Formula  Case  Method  Interatomic distance between bonded C and H atoms [Å]  Minimum C–O bond length [Å]  Maximum C–O bond length [Å]  Adsorbate–surface C–W bond length [Å]  Height relative to the topmost heavy atom of the surface before adsorption [Å]
pristine W(110)  C atom (bonded to H and 2 O, and to W of the surface) of intact adsorbed HCOOH, coverage 0.88 × 10¹⁴ cm⁻²  r2SCAN+rVV10  1.09  1.44  1.46  2.19  1.9